Simulation summary

α-vanadium pentoxide (space group No. 59), Rh_V, 1 in every 8 substituted | PBEsol+U | net magnetic moment of the simulation cell (spin only) 2 μ_B | highest spin magnetic moment among all atomic sites 0.952 μ_B
magnesium sesquicarbide (Mg2C3) (space group No. 12), W_Mg, 1 in every 16 substituted | r2SCAN+rVV10 | net magnetic moment of the simulation cell (spin only) 2 μ_B | highest spin magnetic moment among all atomic sites 0.931 μ_B
CsBC4N4 (space group No. 15), neutral V_C, calculated in a cell of 40 atoms | optB88-vdW | net magnetic moment of the simulation cell (spin only) 2 μ_B | highest spin magnetic moment among all atomic sites 1.697 μ_B
cubic calcium fluoride, Cu_Ca, 1 in every 16 substituted | vdW-DF2 | net magnetic moment of the simulation cell (spin only) 0.999 μ_B | highest spin magnetic moment among all atomic sites 0.732 μ_B
Ba2LaTaO6 (space group C2/m), Mo substituting for Ta, 1 in 4 | EV93 | net magnetic moment of the simulation cell (spin only) 1.002 μ_B | highest spin magnetic moment among all atomic sites 0.795 μ_B
BeZn4Te5 (space group No. 160), Ga_Zn (site 3 of 4), 1 in every 16 substituted | PBEsol+D3 (remark: doubtful: the moment doesn't fit the electron count, so bands are partly filled on this k-mesh) | net magnetic moment of the simulation cell (spin only) 0.529 μ_B | highest spin magnetic moment among all atomic sites 0.102 μ_B
CaHfSiO5 (space group No. 15), Bi_Si, 1 in every 4 substituted | AM05 | net magnetic moment of the simulation cell (spin only) 0.999 μ_B | highest spin magnetic moment among all atomic sites 0.221 μ_B
magnesium orthotitanate (Mg2TiO4) (space group No. 55), neutral Mg_Ti, calculated in a cell of 28 atoms | optPBE-vdW (remark: doubtful: the moment doesn't fit the electron count, so bands are partly filled on this k-mesh) | net magnetic moment of the simulation cell (spin only) 1.557 μ_B | highest spin magnetic moment among all atomic sites 0.175 μ_B
L12 FePt3, Hf_Pt, 1 in every 24 substituted | BEEF-vdW (remark: not the ground state; doubtful) | net magnetic moment of the simulation cell (spin only) 32.19 μ_B
Te4O9 (space group No. 148), Ir_Te (6-fold site), 1 in every 16 substituted | LDA | net magnetic moment of the simulation cell (spin only) 3.005 μ_B | highest spin magnetic moment among all atomic sites 1.330 μ_B
MgV4S8 (space group No. 216), Te_S (4-fold site), 1 in every 32 substituted | r2SCAN+rVV10 | net magnetic moment of the simulation cell (spin only) 24 μ_B | highest spin magnetic moment among all atomic sites 1.584 μ_B
ordered Mg0.5Cd0.25Hg0.25Te (space group No. 82), As_Te, 1 in every 16 substituted | PBEsol (remark: doubtful) | net magnetic moment of the simulation cell (spin only) 0.210 μ_B | highest spin magnetic moment among all atomic sites 0.045 μ_B
Ru2CoAl3 (space group No. 129), neutral Ru_Al (8-fold site), calculated in a cell of 24 atoms | LDA (remark: doubtful) | net magnetic moment of the simulation cell (spin only) 0.902 μ_B
Ga4Al3As7 (space group No. 44), neutral Al_i, calculated in a cell of 28 atoms | PBEsol (remark: doubtful) | net magnetic moment of the simulation cell (spin only) 0.285 μ_B | highest spin magnetic moment among all atomic sites 0.073 μ_B
Al7P2As3Sb2 (space group No. 160), C_P (site 2 of 2), 1 in every 8 substituted | optPBE-vdW (remark: doubtful: the moment doesn't fit the electron count, so bands are partly filled on this k-mesh) | net magnetic moment of the simulation cell (spin only) 0.554 μ_B | highest spin magnetic moment among all atomic sites 0.041 μ_B
ordered MoS1.5Se0.5 (space group No. 187), neutral Mo_i, calculated in a cell of 36 atoms | r2SCAN | net magnetic moment of the simulation cell (spin only) 4.02 μ_B | highest spin magnetic moment among all atomic sites 2.448 μ_B